Compound & Case & Method & Remark & Result \\
\hline
amorphous InGaZnO4 of low density (5.53 g/cm³) & O atom (bonded to 2 In and 2 Zn at 1.96 to 2.16 Å), defect-free, quenched sample 2 & r²SCAN with semicore states & such values missed their lab check; a learned potential made the glass & ¹⁷O quadrupole coupling constant (C_Q) 1.81 MHz \\
amorphous Ga2O3 & O atom (bonded to 3 Ga at 1.86 to 1.94 Å) (the higher in coupling of 2 such), defect-free, quenched sample 4 & r²SCAN with semicore states & such values missed their lab check; a learned potential made the glass & ¹⁷O quadrupole coupling constant (C_Q) 6.55 MHz \\
amorphous In-Ga-Zn-O (In:Ga:Zn = 2:3:1) & O atom (bonded to 2 In and 1 Ga; 2.12 Å from the defect) at an O vacancy (charge +2; the missing O was bonded to 1 In and 2 Ga; nearest metals In at 2.2 Å, Ga at 2.2 Å, Ga at 2.3 Å, In at 3.4 Å and Zn at 3.4 Å) & DFT-r2SCAN & such values missed their lab check; a learned potential made the glass & ¹⁷O quadrupole coupling constant (C_Q) 5.70 MHz; η (EFG) 0.74 \\
amorphous In-Ga-Zn-O (In:Ga:Zn = 1:3:2) & O atom (bonded to 2 Ga and 2 Zn; 2.75 Å from the defect) at an O vacancy (charge +2; the missing O was bonded to 1 In and 2 Ga; nearest metals Ga at 2.3 Å, In at 2.3 Å, Ga at 2.8 Å, Ga at 3.2 Å and Ga at 3.2 Å) & HSE06 on r²SCAN geometries & such values missed their lab check; a learned potential made the glass & ¹⁷O quadrupole coupling constant (C_Q) -2.60 MHz \\
amorphous indium-gallium oxide (3:1 In:Ga) & O atom (bonded to 3 In and 1 Ga; 2.94 Å from the defect) at interstitial H (charge +1; as a hydroxyl; nearest metals In at 2.6 Å, In at 2.7 Å, In at 2.8 Å, In at 2.9 Å and In at 3.0 Å) & LAK on r²SCAN geometries & such values missed their lab check; a learned potential made the glass; includes a lasting rearrangement of the glass & ¹⁷O quadrupole coupling constant (C_Q) 2.34 MHz \\
amorphous In-Ga-Zn-O (In:Ga:Zn = 2:1:1) & O atom (bonded to 3 In; to 4 In without the defect; 2.98 Å from the defect) at an O vacancy (charge +2; the missing O was bonded to 3 In and 1 Zn; nearest metals Zn at 2.1 Å, In at 2.2 Å, In at 2.8 Å, In at 2.9 Å and Ga at 3.1 Å) & HSE06 on r²SCAN geometries & such values missed their lab check; a learned potential made the glass; includes a lasting rearrangement of the glass & ¹⁷O quadrupole coupling constant (C_Q) 5.95 MHz \\
amorphous In-Ga-Zn-O (In:Ga:Zn = 1:3:6) & O atom (bonded to 1 In and 3 Zn; 3.94 Å from the defect) at interstitial H (charge +1; as a hydroxyl; nearest metals Zn at 2.4 Å, Zn at 2.5 Å, Zn at 2.5 Å, Zn at 2.6 Å and Ga at 2.8 Å) & DFT-r2SCAN & such values missed their lab check; a learned potential made the glass & ¹⁷O quadrupole coupling constant (C_Q) -3.57 MHz; η (EFG) 0.09 \\
amorphous indium-zinc oxide (1:3 In:Zn) & O atom (bonded to 1 In and 3 Zn; 3.60 Å from the defect) at interstitial H (charge +1; as a hydroxyl; nearest metals Zn at 2.3 Å, Zn at 2.4 Å, Zn at 2.5 Å, Zn at 2.6 Å and Zn at 2.7 Å) & DFT-r2SCAN & such values missed their lab check; a learned potential made the glass & ¹⁷O quadrupole coupling constant (C_Q) 2.63 MHz; η (EFG) 0.67 \\
amorphous In-Ga-Zn oxide (In:Ga:Zn = 3:1:1) & O atom (bonded to 1 In, 1 Ga and 1 Zn; 3.44 Å from the defect) at interstitial H (charge +1; as a hydroxyl; nearest metals In at 2.6 Å, In at 2.6 Å, In at 3.0 Å, Ga at 3.2 Å and In at 3.8 Å) & DFT-r2SCAN & such values missed their lab check; a learned potential made the glass & ¹⁷O quadrupole coupling constant (C_Q) -3.70 MHz; η (EFG) 0.30 \\
amorphous In-Ga-Zn-O (In:Ga:Zn = 5:1:6) & O atom (bonded to 2 In and 2 Zn at 1.93 to 2.32 Å), pristine, quenched model 4 & r²SCAN with semicore states & such values missed their lab check; a learned potential made the glass & ¹⁷O quadrupole coupling constant (C_Q) 2.79 MHz \\
amorphous In-Ga-Zn-O (In:Ga:Zn = 3:2:1) & O atom (bonded to 3 Ga at 1.88 to 1.93 Å), pristine, quenched model 1 & DFT-r2SCAN & such values missed their lab check; a learned potential made the glass & ¹⁷O quadrupole coupling constant (C_Q) 5.40 MHz; η (EFG) 0.32 \\
amorphous indium-gallium oxide (1:1 In:Ga) & O atom (bonded to 1 In and 2 Ga; 3.58 Å from the defect) at an O vacancy holding one H (charge +1; as H on metal; the missing O was bonded to 2 In and 1 Ga; nearest metals Ga at 1.7 Å, In at 2.1 Å, In at 2.8 Å, Ga at 3.1 Å and Ga at 3.2 Å) & LAK on r²SCAN geometries & such values missed their lab check; a learned potential made the glass & ¹⁷O quadrupole coupling constant (C_Q) 4.08 MHz \\